First-principles data

Crystal & Space group & Case & Theory & Remark & m$_{e}$* [m_e] & observed \\
\hline
RbN3 & P4/mmm & at 4 GPa & r2SCAN & - & 0.61 & - \\
Ca2ZnN2 & I4/mmm & - & GLLB-SC & doubtful & 1.31 & - \\
GaAlSb2 & P-4m2 & +2.4% biaxial strain in the (001) plane & rSCAN & doubtful & 0.12 & - \\
zinc selenide (ZnSe) & - & under 1 GPa pressure & mBJ & - & 0.19 & ZnSe (F-43m) at ambient pressure: electron mass 0.16 m_e (zone-centre band edge, estimated for 0 K) \\
rhombohedral ordered Ge$_{0.5}$Si$_{0.5}$C & R3m, rhombohedral & biaxially strained by +2.4% in the (0001) plane & PBE & - & 0.34 & - \\
tetragonal platinum(II) sulfide & - & -2.25% uniaxial deformation along [001], cell otherwise fixed & LDA & doubtful & 0.31 & - \\
tetragonal Li$_{2}$CaPbO$_{4}$ (lithium calcium lead oxide) & I$\bar{4}$2m, tetragonal & - & PBE & - & 0.57 & - \\
rutile SnO2 & P42/mnm & - & PBE & - & 0.18 & electron mass 0.3 m_e (density-of-states) \\
cubic magnesium orthogermanate (Mg$_{2}$GeO$_{4}$) & Fd$\bar{3}$m, cubic & - & LDA & - & 0.33 & - \\
rutile MgF2 & P42/mnm & at 4 GPa & GLLB-SC & - & 0.60 & - \\
tetragonal In$_{2}$AlP$_{3}$ (indium aluminum phosphide) & I$\bar{4}$m2, tetragonal & - & MS2 & - & 0.14 & - \\
orthorhombic iron disulfide & - & under 10 GPa pressure & PBEsol & - & 1.43 & - \\
tetragonal ordered Mg$_{0.5}$Zn$_{0.5}$O & P4/mmm, tetragonal & strained +3% in shear between [001] and [100] & PBEsol & - & 0.24 & - \\
trigonal Al$_{3}$NP$_{2}$ & P3m1, trigonal & - & SCAN & - & 0.21 & - \\
MgGeO3 & R-3c & - & PBE+D3(BJ) & - & 0.32 & - \\
wurtzite Si$_{0.5}$Ge$_{0.5}$ & P6$_{3}$mc, hexagonal & - & PBE & doubtful & 0.28 & - \\